Calculated properties

the F_O defect in a-In-Ga-Zn-O with a cation ratio of In:Ga:Zn = 10:1:1 (fourfold oxygen site, In–O bonds of 2.09, 2.15, 2.26 and 2.42 Å before substitution, ε$_{F}$ at the CBM, ½F$_{2}$ and ½O$_{2}$ as references) was studied in r2SCAN meta-GGA (remark: a learned potential made the glass; not checked against measurements; one site in one model; in a larger cell the conduction band may take its electrons; the ion has left its site, so it's more like an interstitial near a neutral vacancy), where its E$_{f}$ (q = -1) equals 0.67 eV.

Within r2SCAN+rVV10//rev-vdW-DF2, AlH3Cl adsorbed on Al-terminated NiAl(100) (remark: the same calculation in rev-vdW-DF2 missed its lab check) is found to have a formation energy w.r.t. Al(s) + HCl(g) + H$_{2}$(g) of -3.71 eV.

Within RPBE//rev-vdW-DF2, I-precovered Mo(321) (6.3 I per nm²) with adsorbed SiH$_{3}$SiH$_{2}$ (simulation cell of 1.11 nm² in the surface plane) (remark: the same calculation in rev-vdW-DF2 missed its lab check on clean surfaces; the layer rearranges into a higher form than its reference, and a lower one may exist; an adsorbate has partly split) is found to have an energy of formation from SiH$_{4}$(g) and H$_{2}$(g) of -0.32 eV.

Within rev-vdW-DF2, MeCp-precovered Ir(111) (1.9 ligands/nm²) with adsorbed CH$_{2}$CH$_{2}$I (simulation cell of 1.61 nm² in the surface plane) (remark: this method missed its lab check on clean surfaces) is found to have a formation energy relative to CH$_{4}$(g), HI(g) and H$_{2}$(g) of 0.69 eV.

Within r2SCAN meta-GGA, interstitial H in amorphous Ga-Sn oxide (Ga:Sn = 1:1) (mean over sites, Fermi level at the conduction band minimum, against ½H2) (remark: a learned potential made the glass; not checked against measurements) is found to have an E$_{f}$ (q = +1) of -1.02 eV and a defect formation energy for q = -1, with only the hydride counted at q = -1 of 1.38 eV.

atomic Al adsorbed on Al/Ir-terminated IrAl(110) precovered with 9.8 Al per nm² (simulation cell of 1.02 nm² in the surface plane) was studied in optB88-vdW//rev-vdW-DF2 (remark: the same calculation in rev-vdW-DF2 missed its lab check on clean surfaces; the search may have missed a lower arrangement of the layer), where its formation energy with solid elemental Al as reference equals -0.14 eV and its weakening of adsorption relative to the clean surface (positive if weaker) equals 0.78 eV.

Within HISS, Zn on Hf's site near the interface of amorphous HfO2 on amorphous In3GaZn2O8 (2.0 Å into the amorphous HfO2 from interface 1, at a site bonded to 8 O, Fermi level at the VBM of amorphous In3GaZn2O8, against hcp Zn and hcp Hf) (remark: one site in one model; includes a wider rearrangement of the stack; a hybrid's energy for a metal is a doubtful reference; not checked against measurements) is found to have an E$_{f}$ (q = 0) of 9.23 eV.

an Al vacancy near the interface of Al$_{0.5}$Ga$_{0.5}$N strained in-plane to the GaN(0001) lattice (3.5 Å into the Al0.5Ga0.5N from interface 2, the N face, (000-1), of GaN against Al0.5Ga0.5N, at a site bonded to 4 N, Fermi level at the VBM of GaN, against fcc Al) was studied in HSE06 hybrid DFT (remark: one site in one model; the defect moves or rebonds away from this site; a hybrid's energy for a metal is a doubtful reference; not checked against measurements), where its E$_{f}$ (q = +2) equals 8.52 eV.

an interstitial O2 molecule in amorphous In-Zn oxide (In:Zn = 1:1) (mean over sites beside voids, Fermi level at the conduction band minimum, against O2 gas) was studied in HISS (remark: a learned potential made the glass; not checked against measurements, and a related check on crystals missed; without dispersion), where its E$_{f}$ (q = 0) equals 1.44 eV.

interstitial O near the SiO$_{2}$/Si$_{0.75}$Ge$_{0.25}$(001) interface, with Si$_{0.75}$Ge$_{0.25}$ strained to match Si (2.5 Å into the Si0.75Ge0.25 from interface 1, bonded to 2 Si at charge 0, Fermi level at the VBM of Si0.75Ge0.25, against O2 molecules) was studied in r2SCAN meta-GGA (remark: one site in one model; not converged with the cell's size; not checked against measurements), where its E$_{f}$ (q = 0) equals -3.30 eV.

near-interfacial oxygen vacancy in the SiO$_{2}$/Si(111) system (4.5 Å into a-SiO$_{2}$ from interface 1, 2 Si neighbors, E$_{F}$ = E$_{VBM}$(Si), O$_{2}$ molecule reference) was studied in r2SCAN meta-GGA (remark: one site in one model; not checked against measurements), where its E$_{f}$ (q = +2) equals 8.58 eV, its E$_{f}$ (q = +1) equals 7.61 eV and its E$_{f}$ (q = 0) equals 5.52 eV.

Within optB88-vdW//rev-vdW-DF2, Ni(C$_{2}$H$_{5}$)Cl on the Al-terminated (10$\bar{1}$1) surface of Ni$_{2}$Al$_{3}$ (remark: the same calculation in rev-vdW-DF2 missed its lab check) is found to have a formation energy referenced to solid Ni and gas-phase CH$_{4}$, HCl and H$_{2}$ of -1.58 eV.

Within r2SCAN meta-GGA, F at an interstitial site in amorphous In-Ga-Zn oxide (In:Ga:Zn = 1:1:2 at. ratio) (site where it relaxes to a fluoride ion in the -1 charge state, F coordinated to two In (2.19, 2.20 Å) and one Zn (2.27 Å), Fermi level at the CBM, referenced to ½F$_{2}$) (remark: a learned potential made the glass; not checked against measurements; one site in one model) is found to have an E$_{f}$ (q = -1) of -3.47 eV.

AlCl3F on the Al/Ru-terminated (110) surface of RuAl was studied in rev-vdW-DF2 (remark: this method missed its lab check), where its formation energy referenced to solid Al and gas-phase HCl, HF and H$_{2}$ equals -6.43 eV.

Within HISS, interstitial O near the interface of ZrO2/SiO2 on Si(001) (6.5 Å into the Si from interface 1, the upper (001) face of Si against SiO2, bonded to 2 Si at charge 0, Fermi level at the VBM of Si, against O2 molecules) (remark: one site in one model; not converged with the cell's size; not checked against measurements) is found to have an E$_{f}$ (q = 0) of -3.02 eV.

Within DD-PBE0, vacant O site in amorphous In–Ga–Sn oxide (In:Ga:Sn = 1:1:1) (averaged over sites, E$_{F}$ = CBM, ½O$_{2}$ reference) (remark: a learned potential made the glass; not checked against measurements) is found to have an E$_{f}$ (q = +2) of 3.11 eV.